Calculated properties

HSE06 ΔSCF on r2SCAN+rVV10 geometries predicts that a Cl atom (bonded to B; accepting an H bond from O; one of 2 alike) of intact adsorbed BCl3 on hydroxylated monoclinic HfO2(001), with 7.6 bridging OH per nm² (coverage 0.95 per nm²) (remark: its lab check passed, but had no case like this) has a core-level Cl 2p3/2 binding energy (from the vacuum level of the adsorbate-free surface, calibrated to one measured line) of 204.31 eV.